First-principles data

crystal & symmetry & system & functional & result \\
\hline
CoNbC$_{2}$ & No. 123 & - & WC & DOS within ~0.4 eV of E$_{F}$ 0.579 states/eV per atom; NbC–CoC mixing energy (Fm-3m endmembers as reference) 186.1 meV per atom \\
Fe2GaAl & Fm-3m & neutral Al-on-Ga antisite, 32-atom cell & DFT-r2SCAN & DOS within ~0.4 eV of E$_{F}$ 0.933 states/eV per atom; near-E$_{F}$ spin polarization -65.21 %; total spin magnetic moment of the cell 34.37 μ_B; highest spin magnetic moment among all atomic sites 2.435 μ_B \\
Pt$_{4}$Th$_{3}$ & No. 148 & Ir dopant on a Pt site (Ir$_{\mathrm{Pt}}$) (site 3 of 3), Ir doping level: 6.25% & DFT-r2SCAN & DOS within ~0.4 eV of E$_{F}$ 0.613 states/eV per atom \\
Ta$_{2}$Si & No. 140 & - & r²SCAN+rVV10+SOC & DOS within ~0.4 eV of E$_{F}$ 0.489 states/eV per atom \\
Cu$_{2}$Ti & No. 227 & Sc dopant on a Ti site (Sc$_{\mathrm{Ti}}$), 1 out of 8 & r²SCAN+rVV10 & DOS within ~0.4 eV of E$_{F}$ 0.833 states/eV per atom; near-E$_{F}$ spin polarization 20.48 %; total spin magnetic moment of the cell 13.94 μ_B; highest spin magnetic moment among all atomic sites 1.432 μ_B \\
Zn$_{3}$Fe$_{2}$V & No. 123 & - & DFT (LDA) & DOS within ~0.4 eV of E$_{F}$ 0.690 states/eV per atom; near-E$_{F}$ spin polarization -13.24 %; highest spin magnetic moment among all atomic sites 2.295 μ_B \\
W$_{3}$TaS$_{7}$Se & No. 6 & neutral W monovacancy (V$_{\mathrm{W}}$) (next to 4 S and 2 Se), simulation box of 24 atoms & r²SCAN+D3(BJ) & DOS within ~0.4 eV of E$_{F}$ 0.360 states/eV per atom \\
PtSrBaGe & No. 160 & Ga dopant on a Ge site (Ga$_{\mathrm{Ge}}$), 1 out of 7 & mBEEF & DOS within ~0.4 eV of E$_{F}$ 0.732 states/eV per atom \\
Ir$_{3}$Cr & No. 221 & - & DFT-PBEsol & DOS within ~0.4 eV of E$_{F}$ 0.756 states/eV per atom; near-E$_{F}$ spin polarization 36.02 %; highest spin magnetic moment among all atomic sites 1.584 μ_B \\
Mn2TiCrTe6 & R3 & Fe substituting for Mn (next to 6 Te and 1 Ti), 1 in 8 & DFT-HSE06 & DOS within ~0.4 eV of E$_{F}$ 0.389 states/eV per atom; near-E$_{F}$ spin polarization 9.14 %; total spin magnetic moment of the cell 10.26 μ_B; highest spin magnetic moment among all atomic sites 4.521 μ_B \\
Au$_{4}$Mg$_{6}$Sr & No. 187 & neutral Mg on the Au site (Mg$_{\mathrm{Au}}$) (9-fold site), simulation box of 33 atoms & DFT-HSE06 & DOS within ~0.4 eV of E$_{F}$ 0.393 states/eV per atom \\
Sc$_{2}$C & No. 164 & Mg dopant on a Sc site (Mg$_{\mathrm{Sc}}$), 1 out of 18 & DFT-r2SCAN & DOS within ~0.4 eV of E$_{F}$ 0.671 states/eV per atom \\
Ti2MoCu & Fm-3m & neutral Mo-on-Ti antisite, 32-atom cell & r²SCAN+D3(BJ) & DOS within ~0.4 eV of E$_{F}$ 0.791 states/eV per atom \\
Yb3Pt4 & R-3 & Pd substituting for Pt (site 1 of 3), 1 in 16 & DFT-HSE06 & DOS within ~0.4 eV of E$_{F}$ 1.351 states/eV per atom \\
Sc$_{5}$CO$_{5}$ & No. 12 & neutral O monovacancy (V$_{\mathrm{O}}$) (site 3 of 3), simulation box of 33 atoms & DFT-HSE06 & DOS within ~0.4 eV of E$_{F}$ 0.167 states/eV per atom \\
Ca5Sn2Sb & Fmmm & Zn substituting for Sn, 1 in 8 & HISS & DOS within ~0.4 eV of E$_{F}$ 0.330 states/eV per atom \\
MgNi4As2 & P42/mnm & - & DFT (LDA) & DOS within ~0.4 eV of E$_{F}$ 0.610 states/eV per atom \\
Ni$_{7}$Co & No. 187 & Fe dopant on a Ni site (Fe$_{\mathrm{Ni}}$) (site 1 of 3), 1 out of 21 & DFT-r2SCAN & DOS within ~0.4 eV of E$_{F}$ 1.192 states/eV per atom; near-E$_{F}$ spin polarization -77.02 %; total spin magnetic moment of the cell 23.44 μ_B; highest spin magnetic moment among all atomic sites 3.156 μ_B \\
GaZr$_{4}$PN$_{2}$ & No. 187 & - & DFT-HSE06 & DOS within ~0.4 eV of E$_{F}$ 0.241 states/eV per atom \\
SnGaMg$_{14}$ & No. 123 & neutral Mg monovacancy (V$_{\mathrm{Mg}}$) (site 1 of 5), simulation box of 32 atoms & DFT-HSE06 & DOS within ~0.4 eV of E$_{F}$ 0.339 states/eV per atom \\
W$_{4}$NbS$_{10}$ & No. 8 & neutral S monovacancy (V$_{\mathrm{S}}$) (site 6 of 10), simulation box of 30 atoms & r²SCAN+D3(BJ)+SOC & DOS within ~0.4 eV of E$_{F}$ 0.241 states/eV per atom \\
AgS2 & Pa-3 & neutral Ag vacancy, 24-atom cell & HSE03 & DOS within ~0.4 eV of E$_{F}$ 0.376 states/eV per atom \\
Ba$_{2}$Sb$_{2}$AsP$_{3}$ & No. 1 & - & DFT-r2SCAN & DOS within ~0.4 eV of E$_{F}$ 0.070 states/eV per atom; BaSbAs$_{2}$–BaSbP$_{2}$ mixing energy (C2/m endmembers as reference) 6.310 meV per atom \\
ZnSc$_{3}$N$_{2}$ & No. 194 & In dopant on a Zn site (In$_{\mathrm{Zn}}$), 1 out of 8 & DFT-HSE06 & DOS within ~0.4 eV of E$_{F}$ 0.320 states/eV per atom \\